Crystal & System & Theory & Remark & Result \\
\hline
amorphous mixed oxide of indium, gallium and zinc in the atomic proportions 5:1:6 & In atom (bonded to 5 O; 2.88 Å from the defect) at interstitial H (charge -1; as a hydroxyl; nearest metals Zn at 2.3 Å, Zn at 2.6 Å, In at 2.7 Å, In at 2.9 Å and In at 2.9 Å) & r²SCAN & not checked against measurements; a learned potential made the glass; it may ionize in a larger cell; metals trap two of the electrons, and in HSE06 such forms are almost never as stable as charge +1; includes a lasting rearrangement of the glass; without the cell's charged background, about 0.2 eV higher per unit of positive charge; with the core hole its sign may differ & In 1s XPS binding energy shift (initial-state approximation) referenced to the mean of all In sites in the defect-free film 0.07 eV; ΔE_B(In 1s, initial state) with respect to the same site in the defect-free cell 0.13 eV \\
amorphous mixed oxide of indium, gallium and zinc in the atomic proportions 1:4:1 & Ga atom (bonded to 4 O; 3.60 Å from the defect) at interstitial H (charge -1; as a hydroxyl; nearest metals In at 2.4 Å, Ga at 2.5 Å, Ga at 2.7 Å, In at 2.8 Å and In at 2.8 Å) & r²SCAN & not checked against measurements; a learned potential made the glass; metals trap two of the electrons, and in HSE06 such forms are almost never as stable as charge +1; includes a lasting rearrangement of the glass; without the cell's charged background, about 0.2 eV higher per unit of positive charge; with the core hole its sign may differ & Ga 1s XPS binding energy shift (initial-state approximation) referenced to the mean of all Ga sites in the defect-free film 0.24 eV; ΔE_B(Ga 1s, initial state) with respect to the same site in the defect-free cell -0.08 eV \\
GeSe2 in non-crystalline form & reaction Ge-Se + NH3 → Ge-NH2 + H-Se of one molecule with one Ge-Se bond, at one 2.4 Å bond picked for a low product, with the attacked Ge bonded to 4 Se, and the leaving Se to 1 Se and 1 Ge at an angle of 108° to the bond & rev-vdW-DF2 on r2SCAN+rVV10 geometries & not checked against measurements; a learned potential made the glass & relative energy ΔE of the reactant complex (free gas + empty glass = 0) 0.21 eV \\
MnCl2(10-14) surface & reaction Mn(CNCH3)2* + 2 Cl* → Mn vacancy + MnCl2(CNCH3)2(g) at a top Mn atom (originally bonded to 5 Cl), surface area of 1.58 nm² per cell & r2SCAN+rVV10 & not checked against measurements; a state may be metastable & energy required for desorption of the etch product 2.50 eV \\